| formula | symmetry | case | method | remark | result |
|---|---|---|---|---|---|
| HfZrTi2S8 | P-1 | - | MS1 | doubtful: it includes the strain energy of another functional's geometry | formation energy referenced to the C2/m phases of ZrTiS4 and HfTiS4 0.743 meV atom⁻¹ |
| W3RhB3 | Cmcm | neutral vacancy on the tungsten sublattice (4-fold site), 42-site supercell, all Δμ = 0 relative to the elemental phases | DFT-r2SCAN | - | energy of formation 2.1 eV |
| Y4Cu4O4Se3S | I4mm | - | GW (G₀W₀@HSE06) | - | computed bandgap 2.4 eV |
| BaSrHfSe4 | Pm | - | BEEF-vdW | doubtful: it includes the strain energy of another functional's geometry | formation energy referenced to the P21/m phases of Ba2HfSe4 and Sr2HfSe4 9.757 meV atom⁻¹ |
| Ag3PTe2S2 | Pc | - | PBEsol+D3 | doubtful: it includes the strain energy of another functional's geometry | ΔHf 0.0 eV atom⁻¹ |
| ordered Sn0.4Si0.2Ge0.4 | C2/m | (100) surface, film thickness 9.4 Å | DFT-PBEsol | - | surface energy per unit area 0.6 J m-2 |
| WGe2 (tungsten digermanide) | - | (101) film, roughly 12 Å in thickness, outermost Ge sites occupied by Si | DFT-PBEsol | - | workfunction 5.1 eV |
| YTaIr2Sb2 | Pmn2_1 | - | r²SCAN+rVV10 | - | effective mass of electrons 0.72 m0 |
| ordered VW0.5Mo0.5Te4 | P3m1 | neutral vacancy on the tellurium sublattice (site 7 of 8), 48-site supercell, all Δμ = 0 relative to the elemental phases | DFT (LDA) | doubtful: it includes the strain energy of another functional's geometry | energy of formation 1.2 eV |
| YSc2Pd3 | P4/mmm | (110) surface, film thickness 4.7 Å | HSEsol | - | computed bandgap 0.0 eV |
| ordered Hf0.75Ti0.25S2 | P2 | bismuth atom occupying a hafnium lattice site (site 2 of 3), substituted fraction x = 1/6 | optB88-vdW | doubtful: it includes the strain energy of another functional's geometry | ΔE_sub 4.7 eV |
| GeSi8C | Cm | - | DFT-r2SCAN | - | a 19.36 angstrom; lattice parameter b 3.697 angstrom; lattice constant c 5.233 angstrom |
| CoNi2Sb | P4/mmm | neutral vacancy on the cobalt sublattice, 32-site supercell, all Δμ = 0 relative to the elemental phases | DFT-PBEsol | - | energy of formation 0.4 eV |
| Sc3MoN4 | P2/c | - | DFT-r2SCAN | - | a 5.451 angstrom; lattice parameter b 6.273 angstrom; lattice constant c 5.358 angstrom |
| Ba2Ru7O18 | P-1 | sulfur atom occupying an oxygen lattice site (site 8 of 9), substituted fraction x = 1/18 | mTASK | doubtful | DOS near EF (about ±0.4 eV) 0.291 states/eV per atom; spin polarization P close to the Fermi level -19.03 %; net spin magnetization integrated over the cell 2.392 Bohr magnetons; maximum local spin moment 1.829 Bohr magnetons |
| ScMnGe | P4/nmm | (001) surface, film thickness 20.2 Å | DFT-r2SCAN | - | DOS near EF (about ±0.2 eV) 0.414 states/eV per atom; spin polarization P close to the Fermi level -55.39 %; maximum local spin moment 3.903 Bohr magnetons |